Calculated properties

We ran DFT-r2SCAN on orthorhombic ordered In$_{0.25}$Al$_{0.75}$P$_{0.75}$Sb$_{0.25}$ (space group Pmm2) and found that its crystal density is 3.579 g/cc, its mean nearest-neighbour distance is 2.450 angstrom, its unit-cell edge length a is 4.065 angstrom, its length of lattice vector b is 4.066 angstrom, its unit cell dimension c is 11.52 angstrom and its average In-site bond length (4 nearest neighbors) is 2.548 angstrom.
We ran DFT-r2SCAN on monoclinic PbS$_{2}$Se$_{2}$Sn$_{2}$Zn (space group Cm) and found that its crystal density is 5.580 g/cc, its mean nearest-neighbour distance is 2.545 angstrom, its unit-cell edge length a is 15.74 angstrom, its length of lattice vector b is 4.062 angstrom, its unit cell dimension c is 7.089 angstrom and its β (conventional cell) is 106.1 °.
We ran r2SCAN+rVV10 on orthorhombic PtSSe (space group Pmn2$_{1}$) and found that its crystal density is 8.211 g/cc, its mean nearest-neighbour distance is 2.427 angstrom, its unit-cell edge length a is 3.620 angstrom, its length of lattice vector b is 6.270 angstrom, its unit cell dimension c is 10.91 angstrom and its average Pt-site bond length (6 nearest neighbors) is 2.450 angstrom.
We ran DFT-PBEsol on tetragonal In$_{2}$Mg$_{2}$Sr (space group I4/mmm) and found that its crystal density is 4.388 g/cc, its mean nearest-neighbour distance is 3.023 angstrom, its unit-cell edge length a is 4.691 angstrom, its unit cell dimension c is 12.58 angstrom and its average Mg-site bond length (5 nearest neighbors) is 2.898 angstrom.
When fcc H$_{2}$Y is calculated with DFT-r2SCAN, the crystal density is 4.292 g/cc, the mean nearest-neighbour distance is 2.252 angstrom, the unit-cell edge length a is 5.201 angstrom and the average bond length from Y to its 8 closest atoms is 2.252 angstrom. Experiment gives H2Y (Fm-3m) a density of 4.29 g/cm³ (fcc) and a = 5.203 Å (CaF2 type).
When hexagonal BaCCsFO$_{3}$ (space group P-6m2) is calculated with DFT-HSE06, the crystal density is 4.144 g/cc, the mean nearest-neighbour distance is 1.935 angstrom, the unit-cell edge length a is 5.599 angstrom, the unit cell dimension c is 5.155 angstrom and the average Ba-site bond length (8 nearest neighbors) is 2.758 angstrom.
When SiGe3C6 (space group Cm) is calculated with DFT-HSE06, the crystal density is 5.040 g/cc, the mean nearest-neighbour distance is 1.750 angstrom, the unit-cell edge length a is 15.70 angstrom, the length of lattice vector b is 3.078 angstrom, the unit cell dimension c is 4.514 angstrom and the β (conventional cell) is 106.1 °.
We ran DFT-r2SCAN on PdAuMg (space group I4mm) and found that its crystal density is 11.05 g/cc, its mean nearest-neighbour distance is 2.732 angstrom, its unit-cell edge length a is 3.272 angstrom, its unit cell dimension c is 9.203 angstrom and its average Mg-site bond length (12 nearest neighbors) is 2.896 angstrom.
When tetragonal Ga$_{2}$S$_{4}$Zn (space group P-42m) is calculated with DFT-HSE06, the crystal density is 3.762 g/cc, the mean nearest-neighbour distance is 2.303 angstrom, the unit-cell edge length a is 5.203 angstrom, the unit cell dimension c is 5.431 angstrom and the average S-site bond length (3 nearest neighbors) is 2.313 angstrom. In the lab, Ga2S4Zn (thiogallate, I-4) shows a density of 3.8 g/cm³.
When Cd4Pb2Se5Te (space group P3m1) (at 0.5 GPa) is calculated with DFT-r2SCAN, the crystal density is 5.868 g/cc, the mean nearest-neighbour distance is 2.733 angstrom and the average Pb-site bond length (4 nearest neighbors) is 2.966 angstrom.
When RbBaSrTlI6 (space group R3) is calculated with DFT-HSE06, the crystal density is 4.055 g/cc, the mean nearest-neighbour distance is 3.373 angstrom, the unit-cell edge length a is 8.897 angstrom, the unit cell dimension c is 22.87 angstrom, the average bond length from Ba to its 6 closest atoms is 3.447 angstrom and the average bond length from Sr to its 6 closest atoms is 3.303 angstrom.
We ran DFT-r2SCAN on rhombohedral CdNZr$_{2}$ (space group R3m) and found that its crystal density is 7.307 g/cc, its mean nearest-neighbour distance is 2.478 angstrom, its unit-cell edge length a is 3.296 angstrom, its unit cell dimension c is 22.38 angstrom and its average Cd-site bond length (12 nearest neighbors) is 3.223 angstrom.